pristine (100) surface of TiN, reaction [C8H17S]* + MoO2Cl2 → Cl* + [C8H17S]MoO2Cl* at a full inhibitor layer of 1-octanethiol (bound by OctSH → C8H17S* + ½ H2; 5.6 per nm²), less one molecule per cell,, A = 1.78 nm² per cell by r2SCAN+rVV10 (remark: not checked against measurements; other bonds change too; the reference layer relaxed to a lower form) => reaction energy to the fully separated products, referenced to the separated reactants 0.67 eV
amorphous HfO₂ with 6.7 OH per 100 Å² of surface, HfCl4 adsorbed on a full inhibitor layer of pivalic acid (bound by tBuCOOH + OH* → C5H9O2* + H2O; 3.3 per nm²), less one molecule per cell,, A = 1.19 nm² per cell by transition-state theory on ωB97M-V//r2SCAN+rVV10 (remark: not checked against measurements; one patch of a glass that a learned potential made; with estimated vibrations) => activation energy for molecular desorption from the Arrhenius equation at 250 °C 2.11 eV, lg(k_des/s⁻¹), molecular desorption, T = 150 °C -6.9, lg(k_des/s⁻¹), molecular desorption, T = 250 °C -2.1, lg(k_des/s⁻¹), molecular desorption, T = 350 °C 1.1
bare Ru(0001) surface, reaction C8H20NSi* + H2O → SiMe2(nBu)(NMe2) + OH* at a full inhibitor layer of butyl(dimethylamino)dimethylsilane (bound by SiMe2(nBu)(NMe2) → SiC8H20N* + ½ H2; 1.9 per nm²), surface cell area 1.57 nm², p = 10 Pa by transition-state theory on optB88-vdW//r2SCAN+rVV10 (remark: r2SCAN+rVV10 missed its lab check on layers' densities and losses) => Arrhenius activation energy of the surface reaction starting from the adsorbed state at 250 °C 0.74 eV, log10(k/s⁻¹) from the adsorbed state at 250 °C 5.7, log10 of the rate constant of the reverse reaction in s⁻¹ at 250 °C 5.1, −k_B d ln k_des/d(1/T) of the gaseous product at 250 °C 1.18 eV, common logarithm of k_des in s⁻¹ for the volatile product at 250 °C 7.9, decadic logarithm of the reaction probability per incident molecule at 250 °C -7.8
bare W(110), tetrakis(dimethylamido)hafnium adsorbed on a full inhibitor layer of FC6H4NH2 (bound by FC6H4NH2 → C6H5NF* + ½ H2; 2.7 per nm²), 1.48 nm² cell by r2SCAN+rVV10 => shortest H···H distance between the molecule and an inhibitor 2.03 Å, vertical distance of the precursor's Hf above the undisturbed layer's highest heavy atom 2.2 Å, adsorbate net charge from Bader analysis 0.04 e
amorphous SiO₂ with 4.1 OH per 100 Å² of surface, reaction Mo(CO)6 → Mo(CO)5* + CO at a full inhibitor layer of (dimethylamino)dimethyl(octyl)silane (bound by SiMe2(nOct)(NMe2) + H* → SiC10H23* + C2H7N; 2.8 per nm²), surface cell area 1.45 nm², p = 10 Pa by transition-state theory on rev-vdW-DF2//r2SCAN+rVV10 (remark: not checked against measurements; a higher saddle may lie on the way; an unconfirmed saddle; one patch of a glass that a learned potential made; the slab has a lower form; with estimated vibrations) => Arrhenius activation energy of the surface reaction starting from the adsorbed state at 250 °C 3.21 eV, log10(k/s⁻¹) from the adsorbed state at 250 °C -18.8, log10 of the rate constant of the reverse reaction in s⁻¹ at 250 °C 11.3, decadic logarithm of the reaction probability per incident molecule at 250 °C -30.0
bare Cu(111) surface, reaction Ru(tmm)(CO)3 → Ru(tmm)(CO)2* + CO* (Ru(tmm)(CO)3 = tricarbonyl(trimethylenemethane)ruthenium) at a full inhibitor layer of butyltrihydroxysilane (bound by Si(nBu)(OH)3 → SiC4H11O3* + ½ H2; 5.4 per nm²), surface cell area 1.48 nm², p = 10 Pa by transition-state theory on r2SCAN+rVV10 (remark: not checked against measurements; a surface atom is drawn up, over an unknown barrier; from a constrained structure, not a true saddle; its electronic state is in doubt; the final products' energy is unknown; the reference layer relaxed to a lower form; with estimated vibrations) => log10 of the net rate per site in s⁻¹ at 150 °C, ignoring competing reactions -42.1, log10 of the net rate per site in s⁻¹ at 250 °C, ignoring competing reactions -34.3, log10 of the net rate per site in s⁻¹ at 350 °C, ignoring competing reactions -28.9